gaseous CF2Cl2, name: dichlorodifluoromethane by G0W0@ωB97X-D3(BJ)//ωB97X-D3(BJ) (remark: not checked against measurements) => electron binding energy of occupied level 10, numbered downward from the highest with degenerate levels taken together 20.5 eV, electron binding energy of occupied level 11, numbered downward from the highest with degenerate levels taken together 22.9 eV, electron binding energy of occupied level 12, numbered downward from the highest with degenerate levels taken together 26.4 eV, electron binding energy of occupied level 13, numbered downward from the highest with degenerate levels taken together 28.7 eV, electron binding energy of occupied level 14, numbered downward from the highest with degenerate levels taken together 38.9 eV, electron binding energy of occupied level 15, numbered downward from the highest with degenerate levels taken together 40.8 eV
gaseous AsF2Cl, name: chlorodifluoroarsine by G0W0@ωB97X-D3(BJ)//ωB97X-D3(BJ) (remark: not checked against measurements) => electron binding energy of occupied level 10, numbered downward from the highest with degenerate levels taken together 21.3 eV, electron binding energy of occupied level 11, numbered downward from the highest with degenerate levels taken together 25.8 eV, electron binding energy of occupied level 12, numbered downward from the highest with degenerate levels taken together 37.3 eV